Calculated properties

HfSnS2Te2 in Cm, neutral Sn vacancy (next to 4 S and 2 Te), 36-atom cell / SCAN+rVV10 (remark: doubtful: a reported test of magnetic order or of stability may not show what is said of it) / N(E) within ~0.4 eV of E_F: 0.127 states/eV per atom
monoclinic intermetallic TiNb₅ in C2/m, monoclinic / r2SCAN+SOC / N(E) within ~0.4 eV of E_F: 1.410 states/eV per atom
rhombohedral CuGeAsTe in R3m, rhombohedral, Si atom occupying an As lattice site (SiAs), substitution level 1/7 / HSE / N(E) within ~0.4 eV of E_F: 0.176 states/eV per atom
La3CoBi in R-3m, Al substituting for Co, 1 in 7 / r2SCAN+rVV10 / N(E) within ~0.4 eV of E_F: 0.836 states/eV per atom
orthorhombic intermetallic ZrZnInAl in Pmmm, orthorhombic, Pb atom occupying an In lattice site (PbIn), substitution level 1/8 / WC / N(E) within ~0.4 eV of E_F: 0.294 states/eV per atom
orthorhombic SnCd₄SeTe₄ in Fmmm, orthorhombic / r2SCAN-L / N(E) within ~0.4 eV of E_F: 0.240 states/eV per atom
tetragonal strontium platinum gallium antimonide (Sr₂Pt₄Ga₃Sb) in P4̄m2, tetragonal, neutral Sb antisite on the Ga site (SbGa) (5-fold site), periodic cell with 30 atoms / HSE / N(E) within ~0.4 eV of E_F: 0.318 states/eV per atom
LaNiAl in P21/c / AM05 / N(E) within ~0.4 eV of E_F: 0.605 states/eV per atom